Calculations on InBiTe in P-3m1 with DFT-r2SCAN yield a G-modulus of 10 GPa and a Young's modulus (Y) of 26 GPa.
Calculations on Sn₇Pt₈PdS₈ in P1 with DFT-r2SCAN yield a G-modulus of 54 GPa and a Young's modulus (Y) of 141 GPa.
With r²SCAN+U, we obtain for SrMnP₂O₇ (strontium manganese pyrophosphate) in P2₁/c a G-modulus of 37 GPa and a Young's modulus (Y) of 94 GPa.
With DFT-r2SCAN, we obtain for AlCr₄ in I4/m a G-modulus of 127 GPa and a Young's modulus (Y) of 278 GPa.
Calculations on Ni₆Ce₃Si₂ in Im-3m with DFT-r2SCAN yield a G-modulus of 51 GPa and a Young's modulus (Y) of 132 GPa.
With r²SCAN+rVV10, we obtain for Zn₃Ni₂Ge in Fd-3m a G-modulus of 57 GPa and a Young's modulus (Y) of 152 GPa.
With DFT-r2SCAN, we obtain for La3Cu4Ge4 in Immm a G-modulus of 53 GPa and a Young's modulus (Y) of 134 GPa.
Calculations on antifluorite sodium sulfide in Fm-3m with r²SCAN+rVV10 yield a G-modulus of 20 GPa and a Young's modulus (Y) of 49 GPa.